Compound & Space group & Case & Method & Remark & Result & experiment \\
\hline
Ge$_4$N$_8$SiSn & R3m, rhombohedral & - & GGA-PBEsol & - & electron effective mass 0.41 m_e & - \\
CsCl-type AlOs & - & (110) slab, 6.4 Å thick & r2SCAN meta-GGA & - & surface energy 2.65 J/m2 & - \\
UPb$_2$TeO$_8$ & P2$_1$/c, monoclinic & (001) face, 11.9 Å film & r2SCAN+rVV10 & - & electron affinity 4.13 eV & - \\
CHf$_2$Si & P6$_3$/mmc, hexagonal & (11$\bar{2}$0) slab, 4.9 Å thick & r2SCAN meta-GGA & - & mean distance to the nearest neighbour 2.238 Å; distance between the film's outermost nuclei 3.240 Å; shortest distance between two atoms 2.111 Å & - \\
Cd$_5$HgS$_4$Se$_2$ & P3m1, trigonal & substitutional silver on the mercury site, sublattice concentration 1/4 & r2SCAN+D3(BJ) & doubtful & net spin moment of the cell 0.443 μB; largest spin moment on one atom 0.062 μB & - \\
Mo$_4$Nb & I4/m, tetragonal & (100) slab, 10.6 Å thick & DFT-LDA & - & density of states within about 0.2 eV of the Fermi level 0.950 states/eV per atom & - \\
Co$_3$Mn$_4$Rh & I4/mmm, tetragonal & (100) slab, 6.1 Å thick & HSE06 hybrid DFT & - & magnetic moment 2.79 μB/atom & - \\
BaNpO$_8$P$_2$ & C2/c, monoclinic & neutral oxygen-site vacancy (site 3 of 4), 48 atoms/cell & HISS & - & theoretical widest gap near the Fermi level 3.611 eV; theoretical gap between filled and empty levels 3.611 eV; net spin moment of the cell 12 μB; largest spin moment on one atom 2.674 μB & - \\
RuV$_{15}$ & Pm$\bar{3}$m, cubic & substitutional chromium on the vanadium site (site 4 of 4), sublattice concentration 1/30 & GGA-PBEsol & - & density of states within about 0.4 eV of the Fermi level 1.390 states/eV per atom & - \\
AlGa$_2$N$_3$ & Cmc2$_1$, orthorhombic & (100) slab, 9.5 Å thick & MACE-MPA-0 (machine-learned potential) & - & surface energy 1.60 J/m2 & - \\
CaMg5Ga2 & Immm & Si substituting for Ga, 1 in 6 & MS-B86bl & - & density of states within about 0.4 eV of the Fermi level 0.362 states/eV per atom & - \\
K$_2$Na$_2$O$_4$Th & C2/m, monoclinic & substitutional barium on the potassium site, sublattice concentration 1/6 & r2SCAN meta-GGA & - & substitution energy -0.88 eV & - \\
barium manganese fluoride (BaMnF$_4$) & Cmc2$_1$, orthorhombic & (010) slab, 7.5 Å thick & HSE06 hybrid DFT & not the ground state & largest spin moment on one atom 4.388 μB & - \\
Ag$_8$ScZn$_2$ & C2/m, monoclinic & (110) slab, 7.9 Å thick & HSE06 hybrid DFT & doubtful: it includes the strain energy of another functional's geometry & surface energy 1.13 J/m2 & - \\
Ba3La2Y2O9 & R3 & - & SevenNet-l3i5 (machine-learned potential) & - & formation energy -3.12 eV/atom & - \\
InLa$_3$O$_3$ & C2/m, monoclinic & neutral oxygen self-interstitial, 28-atom supercell, referenced to the pure elements & SevenNet-0 (machine-learned potential) & - & formation energy -4.55 eV & - \\
MgSc$_2$Zn & Fm$\bar{3}$m, cubic & - & PET-OMAD-S (machine-learned potential) & - & shear modulus (Hill average) 31.29 GPa; Young's modulus (Hill average) 80.02 GPa; elastic constant C11 77.41 GPa; elastic constant C12 51.72 GPa; elastic constant C44 55.91 GPa; Poisson's ratio (Hill average) 0.279 & - \\
BFe$_6$Ge$_2$ & P$\bar{6}$2m, hexagonal & - & GGA-PBEsol & - & lattice constant a 6.230 Å; lattice constant c 2.945 Å; density 8.239 g/cm³; mean distance to the nearest neighbour 2.249 Å; mean distance from Ge to its 9 nearest neighbours 2.443 Å & - \\
AlMo$_5$Nb$_6$ & Immm, orthorhombic & (001) slab, 20.3 Å thick & r2SCAN meta-GGA & - & work function 4.77 eV & - \\
N$_5$PSr$_4$Ta$_2$ & C2/c, monoclinic & two solute atoms far from each other & HSE06 hybrid DFT & - & shortest distance between the two P atoms 6.965 Å & - \\
O$_6$SnTa$_2$ & C2/m, monoclinic & (010) slab, 3.8 Å thick & HSE06 hybrid DFT & - & theoretical smallest direct gap 2.989 eV & - \\
Al$_2$PdZr$_2$ & P4/mbm, tetragonal & (100) slab, 16.2 Å thick & HSE12 & - & density of states within about 0.2 eV of the Fermi level 0.179 states/eV per atom & - \\
AsCrSb$_4$Zr$_{10}$ & C2, monoclinic & neutral arsenic on the antimony site, 32-atom supercell, referenced to the pure elements & HSE06 hybrid DFT & doubtful: it includes the strain energy of another functional's geometry & formation energy -0.36 eV & - \\
K$_2$RbSb$_3$Sn & Cm, monoclinic & (010) slab, 8.6 Å thick & HSE06 hybrid DFT & - & theoretical band gap 0.33 eV & - \\
Pt$_2$ScSn & P6$_3$/mmc, hexagonal & neutral platinum self-interstitial, 32 atoms/cell & r2SCAN meta-GGA & - & largest shift of a host atom 0.463 Å & - \\
Au$_3$La$_3$Mg$_2$Sn & Amm2, orthorhombic & (010) slab, 6.5 Å thick & BEEF-vdW & doubtful: it includes the strain energy of another functional's geometry & surface energy 1.04 J/m2 & - \\
CrCu$_2$S$_4$ & - & ultrathin sheet & r2SCAN-L & - & electron affinity 5.12 eV & - \\
AsNpSe & P4/nmm, tetragonal & - & GGA-PBEsol & - & lattice constant a 3.914 Å; lattice constant c 8.174 Å & a = 3.972, c = 8.584 Å (ZrSiS type) \\
AgGaS$_4$Zn$_2$ & I$\bar{4}$2m, tetragonal & (100) slab, 11.0 Å thick & GGA-PBEsol & - & ionization potential 6.14 eV & - \\
InPdPtY & F$\bar{4}$3m, cubic & (110) slab, 9.5 Å thick & GGA-PBEsol & - & surface energy 1.13 J/m2 & - \\
AsRhTi & Pnma, orthorhombic & - & HSE06 hybrid DFT & doubtful: the average over energy may be far from the value at the Fermi level itself, and can even change the other way & density of states within about 0.4 eV of the Fermi level 0.225 states/eV per atom & - \\
Au$_3$Hf$_2$ & P4/nmm, tetragonal & (100) slab, 7.0 Å thick & rev-vdW-DF2 & - & work function 4.28 eV & - \\